With LAK + Boltzmann transport with a constant mean free path, we obtain for ZrCu2Cd (space group Fm-3m) (structure optimized with r2SCAN) (remark: the same calculation in r2SCAN missed its lab check) a single-band carrier concentration at 295 K from the absolute value of the mean RH of 1.61 ×10²² cm⁻³ and a ratio of Hall mobility to mean free path (in nm) at 295 K of 2.40 cm² V⁻¹ s⁻¹.
Calculations on a polar o-phase (Pca21) ZrO2 (011) film with 8 layers of metal ions and vacuum on both sides (polarization axis c, +1.5% applied biaxial strain, adsorbate-free, faces identified by their as-cleaved polarity) with r²SCAN+rVV10 (remark: not checked against measurements; the film left that phase as it relaxed, and what it became depends on the search; the k-mesh can miss a band edge) yield an IE (positive polar face) of 6.29 eV, an IE of the P⁻ face of 6.29 eV, an EA (positive polar face) of 2.06 eV, a χ (P⁻ surface) of 2.05 eV and a computed bandgap (counting any surface states) of 4.23 eV.
With RPBE//rev-vdW-DF2, we obtain for the decomposition of adsorbed SiCl3OC(CH3)(CHC(CH3)(O)) to adsorbed acetylacetonate and adsorbed SiCl3 on the ruthenium/silicon-terminated (110) face of RuSi in the CsCl structure (acac: acetylacetonate) (remark: a lower, chelated state may have been missed; DFT didn't follow the whole path; the reactant is unbound in this method, so this means little) a forward barrier Ea,fwd, referenced to the adsorbed reactant of 1.19 eV.
Calculations on CaNi2Ge2 (space group I4/mmm) (r2SCAN structure) with r²SCAN + Boltzmann transport with a constant relaxation time (remark: this method missed its lab check on Hall coefficients for a constant mean free path) yield an ordinary low-field Hall coefficient RH for B ∥ a at 295 K (negative for electrons) of 1.40 ×10⁻¹⁰ m³/C, an ordinary Hall coefficient R0 in the low-field limit (T = 295 K, H ∥ c, negative for electrons) of 0.505 ×10⁻¹⁰ m³/C and an ordinary Hall coefficient R0 in the weak-field limit at 295 K, averaged over directions (negative for electron-like carriers) of 1.10 ×10⁻¹⁰ m³/C.
Calculations on an unsupported nanowire of diameter 0.65 nm with its axis along [100], made of CoSi (space group P2_13) (periodic Co7Si7 cell of 14 atoms, current parallel to the wire, at 300 K) with RPBE on rescaled r²SCAN geometries (remark: not checked against measurements; partly reconstructed from the ideal cut) yield a ballistic conductance Gb of 2.64 G₀, a ballistic conductance per unit cross-sectional area of 0.590 ×10¹⁵ S/m², a ballistic conductance per unit area relative to bulk of 7.83, a ratio of electrical conductivity to that of the bulk for a common constant relaxation time of 11.0 and a relative contribution of the majority spin channel to the total ballistic conductance of 53 %.
With HSE06, we obtain for a P interstitial in cubic InP (space group F-43m) (charge +2, spin 1/2, about C3v symmetry, nucleus: P with 4 In at 2.50 to 2.57 Å, 4.93 Å from the atom with the most spin, mean of 3 alike) (remark: this charge is never the stable one; the isotropic part lacks core polarization) a smallest-magnitude principal value of the ³¹P hyperfine tensor of 16.4 MHz, an intermediate-magnitude principal value of the ³¹P hyperfine tensor of 16.4 MHz and a strongest principal phosphorus-31 hyperfine coupling of 27.6 MHz.
With PBEsol on r²SCAN geometries, we obtain for interstitial K in amorphous Ta4N5 (initially placed in the largest voids and relaxed, averaged over sites) (remark: the same calculation in r2SCAN missed its lab check; a learned potential made the glass; single hops understate the barrier to diffusion) a migration barrier of the lowest-energy single hop, relative to its starting site of 3.64 eV and a transition-state solution energy for the easiest hop, relative to bulk potassium of 4.20 eV.
With HSE06 + Boltzmann transport with a constant mean free path, we obtain for LiPtAl2 (space group Fm-3m) (structure optimized with r2SCAN) (remark: the same calculation in r2SCAN missed its lab check) a low-field Hall coefficient R0 at T = 295 K of 2.31 ×10⁻¹⁰ m³/C.